Compound, Case, Theory, Remark, Result
amorphous SiO2 with 4.1 Si-CH3 per nm², "C atom (in C3H6O2; bonded to 2 H and 2 C) of reacted EtCOOH (turned into C4H9O2 (with CH3 from the slab, on Si)), coverage 0.69 per nm²", r2SCAN ΔSCF on r2SCAN+rVV10 geometries, "its lab check passed, but had no case like this; one small patch, and a learned potential made the glass; other products may be lower", "C 1s binding energy (referenced to the vacuum level of the adsorbate-free surface, calibrated to one measured line) 289.96 eV"
"Ru(0001), with a quarter layer of O in hcp hollows (2×2)", "C atom (bonded to 2 H, C and Ru) of intact adsorbed (2,4-dimethylpentadienyl)(ethylcyclopentadienyl)ruthenium, coverage 0.99 per nm²", PBEsol ΔSCF on r2SCAN+rVV10 geometries, "its lab check passed, but had no case like this", binding energy E_b of the carbon 1s level with respect to the Fermi energy after calibration to one experimental line 283.94 eV